According to HSE06 hybrid DFT, TiVO4 (Pmc21) has a maximum atom-resolved spin moment of 0.833 Bohr magnetons. According to HSE06 hybrid DFT, monoclinic ferrous pyrophosphate (Fe2P2O7) (C2/m) (+1% uniaxial strain along [010], other dimensions held) has a maximum atom-resolved spin moment of 3.729 Bohr magnetons, a strain-induced change in total energy of 0.416 meV per atom and a uniaxial stress (tension positive) of 1.710 GPa. According to vdW-DF-cx+SOC, tetragonal uranium diantimonide (USb2) (P4/nmm) (+1.5% uniaxial strain along [100]) (remark: doubtful: the run may have ended in a false, metastable or unconverged electronic or spin state) has a maximum atom-resolved spin moment of 1.319 Bohr magnetons and a magnitude of the largest atomic orbital magnetic moment of 2.056 Bohr magnetons. Experiment gives unstrained USb2 (ZrSiS type, P4/nmm) an ordered moment of 1.9 μB (for U). At the DFT-LDA level, rhombohedral MnZrO3 (R3c) (+1.5% biaxial strain in the (0001) plane) shows a maximum atom-resolved spin moment of 4.199 Bohr magnetons. According to HLE17, Sr2CuSb2O8 (C2/m) (on the lattice of Sr2CuP2O8) has a maximum atom-resolved spin moment of 0.555 Bohr magnetons. According to TASK, triclinic CuTaVO6 (P-1) (P-1 order with 67% unlike pairs) (remark: not the ground state) has a maximum atom-resolved spin moment of 0.673 Bohr magnetons. According to DFT-LDA, orthorhombic Mg3NiO4 (Cmmm) has a maximum atom-resolved spin moment of 1.498 Bohr magnetons. At the DFT-LDA level, calcite-type iron borate (R-3c) (+2% uniaxial strain along [0001], other dimensions held) shows a maximum atom-resolved spin moment of 4.025 Bohr magnetons. Experiment gives unstrained FeBO3 (R-3c) an ordered moment of 4.7 μB (for Fe, 77 K). At the rVV10 level, triclinic C32H22CuN8O4S4 (P1) shows a maximum atom-resolved spin moment of 0.341 Bohr magnetons. According to DFT-LDA, tetragonal VSnO4 (I41md) (spins up-down-up-down) has a maximum atom-resolved spin moment of 0.681 Bohr magnetons and an energy with respect to the calculation started from parallel spins of 67.43 meV per V atom. According to HSE06 hybrid DFT, monoclinic CsRuO3 (P21/c) (remark: not the ground state; doubtful) has a maximum atom-resolved spin moment of 0.652 Bohr magnetons. According to r2SCAN meta-GGA, tetragonal Y2Mn3CoPb4 (P-4m2) (remark: not the ground state) has a maximum atom-resolved spin moment of 4.055 Bohr magnetons.